Calculated properties

interstitial N at the metastable form of the coincidence interface of tetragonal MoSi2(110) with O-terminated α-quartz SiO2(0001) (preferred site, area per solute 1.59 nm², surface cell ratio 9:7, relative rotation 19°, residual SiO₂ strain 4.4% / 4%) was studied in r²SCAN (remark: an idealized interface, with no sites tried inside the SiO2; the partner has distorted; the clean interface may be only metastable; the host has moments that may be an artifact), where its solute-to-nearest-Mo distance for the N solute equals 2.09 angstrom and its Voronoi atomic volume of segregated N equals 13.3 Å³.